With HSE06, we obtain for a vacant Al site near the interface of Si3N4 on both polar faces of Al0.25Ga0.75N (Al0.25Ga0.75N (000-1) N-face against Si3N4, interface 2, 3.9 Å into Al0.25Ga0.75N, site bonded to 4 N) (remark: one site in one model; a metastable level; the defect moves or rebonds away from this site; this method missed its lab check; includes rebonding) an ε_vert(+3→+2) − E_VBM(Al0.25Ga0.75N) of 2.18 eV, an E_rel (q: +3 → +2, after the vertical transition) of 1.06 eV and a configuration-coordinate difference ΔQ between the +3 and +2 charge states of 4.1 amu^½ Å.
With RPBE ΔSCF on r2SCAN+rVV10 geometries, we obtain for a C atom (in C3H7O; bonded to H, O and 2 C) of reacted iPrOH (split into C3H7O (on Ti) and H (on Ti)) on uncovered (0001) face of titanium (coverage 0.84 × 10¹⁴ cm⁻²) (remark: its lab check passed, but had no case like this; other products may be lower) a C 1s BE (vs. E_F, one-point calibration to experiment) of 286.71 eV.
With rev-vdW-DF2, we obtain for the band of the Hf-O stretch of O bonded to Hf and three La (mixed with the La-O stretch of O bonded to Hf and three La; one mode per cell) at the reacting site before the step O-H* + O-HfCl3* → (O)2HfCl2* + HCl (earlier: HfCl4 binds at O-H and loses Cl as HCl) on hydroxylated hexagonal La2O3(0001), with 10.0 OH per nm² (1.2 nm² cell) (remark: such values missed their lab check in r2SCAN+rVV10; one of several forms of this termination) a band position (harmonic approximation) of 634 cm⁻¹.
Calculations on an H atom (of a hydroxyl; nearest O at 1.041 and 1.46 Å; its O has Ga at 1.92 Å (which has 4 O), In at 2.24 Å (5 O), In at 2.27 Å (6 O)) at interstitial H (charge -1; as a hydroxyl; nearest metals Ga at 2.3 Å, Zn at 2.5 Å, In at 2.6 Å, In at 2.8 Å and Zn at 2.8 Å) in amorphous In-Ga-Zn oxide (In:Ga:Zn = 3:1:2) with HSE06 on r2SCAN geometries (remark: such values missed their lab check, which had only other elements; a learned potential made the glass; it may ionize in a larger cell; metals trap two of the electrons, and in HSE06 such forms are almost never as stable as charge +1) yield a nuclear quadrupole coupling constant C_Q of ²H of 0.116 MHz and an asymmetry parameter η of the electric field gradient tensor of 0.09.
With DD-r2SCAN, we obtain for the Zr-S pair (Zr_Hf–S_O) in baddeleyite-type HfO2 (lowest-energy structure taken separately for each charge) (remark: not checked against measurements) an Ω_rel for q = +2 with E_F at the valence-band maximum of 6.4 Å³, an Ω_rel for q = +2 with E_F at the conduction-band minimum of 8.9 Å³, a slope of defect formation energy vs. (001) biaxial tensile strain, charge state +2, Fermi level at VBM of -215 meV/% and a formation energy strain slope, uniaxial tension ∥ [100], q = +2, E_F − E_VBM = 0 of -2 meV/%.
Calculations on the elementary step Ta(CH3)3Cl2* → Ta(CH2)(CH3)2Cl2* + H* on the Al-terminated (110) surface of Al3Ta at a preadsorbed Al coverage of 17.2 nm⁻² (supercell area of 1.4 nm²) with harmonic transition-state theory on RPBE//rev-vdW-DF2 (remark: the barrier may be too high, as the path starts above the reactants' lowest state; a lower path, on which other bonds change too, may exist; may be too fast, as any rise to the separated fragments isn't counted; the reactant is unbound in this method, so this means little) yield a log10 of the forward rate coefficient in s⁻¹ at 200 °C of -7.6, a log10 of the forward rate coefficient in s⁻¹ at 300 °C of -4.2 and a log10 of the forward rate coefficient in s⁻¹ at 400 °C of -1.8.
With HSE06 on r2SCAN geometries, we obtain for an O atom (bonded to 1 In and 3 Zn; to 1 In and 2 Zn without the defect; 2.89 Å from the defect) at an O vacancy (charge +2; the missing O was bonded to 2 In and 2 Zn; nearest metals Zn at 2.1 Å, In at 2.2 Å, In at 2.3 Å, Zn at 2.4 Å and Zn at 3.2 Å) in amorphous indium gallium zinc oxide with an atomic ratio of In:Ga:Zn = 5:1:6 (remark: such values missed their lab check; a learned potential made the glass) a ¹⁷O NMR quadrupolar coupling parameter C_Q of -2.95 MHz.
Calculations on the band of the bend of OH bonded to two Al and Ru (mixed with the bend of OH bonded to two Al; the highest in wavenumber of 3 such; one mode per cell) at the reacting site after the step O-H* + RuCp2 → O-Ru(C5H5)* + CpH on hydroxylated α-Al2O3(0001), with 15.3 bridging OH per nm² (1.4 nm² cell) with rev-vdW-DF2 (remark: such values missed their lab check in r2SCAN+rVV10; the product may have lower forms) yield a band position (harmonic approximation) of 1092 cm⁻¹.
Calculations on atomic I adsorbed on Ni/Si-terminated NiSi(111) precovered with 1.9 Me-amd per nm² (1.54 nm² cell, Me-amd: N,N'-dimethylacetamidinate) with rev-vdW-DF2 (remark: the layer rearranges into a higher form than its reference, and a lower one may exist; the search may have missed a lower arrangement of the layer) yield a closest I(ads)–Si(surf) contact of 2.57 Å.
Calculations on an O vacancy holding one H (charge 0; as H on metal; the missing O was bonded to 1 Ga and 2 Zn; nearest metals Zn at 1.6 Å, Ga at 1.9 Å, Zn at 1.9 Å, Zn at 3.1 Å and Zn at 3.5 Å) in amorphous Ga-Zn oxide (Ga:Zn = 1:5) with HSE06 on r2SCAN geometries (remark: not checked against measurements; a learned potential made the glass; it may ionize in a larger cell; this form is never the stable one in HSE06) yield a standard deviation of the full EPR spectrum due to In, Ga and H hyperfine splittings of 86.6 mT, an rms EPR linewidth ΔB_rms (whole pattern, In, Ga and H hyperfine structure, top-contributing nucleus left out) of 3.7 mT and a spin participation ratio (as a fraction of a cell of about 150 atoms) of 0.036.
With HSE06, we obtain for a Pd substitutional on Ga in GaAs (charge -1, spin 1, about C3v symmetry, nucleus: As with 4 Ga at 2.45 to 2.47 Å, 6.18 Å from the atom with the most spin, mean of 6 alike) (remark: the ground state is unsure; sensitive to the k-mesh; the isotropic part lacks core polarization; in a test radical the isotropic part was over 25% off the all-electron value) a ⁷⁵As A-tensor principal value closest to zero of 14.5 MHz, an arsenic-75 hyperfine tensor eigenvalue with the middle absolute value of 15.0 MHz and an arsenic-75 hyperfine tensor eigenvalue with the largest absolute value of 32.3 MHz.
With HISS, we obtain for O-deficient site (V_O) with 2 H added, close to the a-ZrO2/a-Al2O3 interface (0.1 angstroms inside the Al2O3 (amorphous) from interface 1) (remark: one site in one model; the same calculation in HSE06 missed its lab check) a trap energy E_T − E_V for the +2/0 transition, with respect to the a-ZrO2 valence band of 4.26 eV.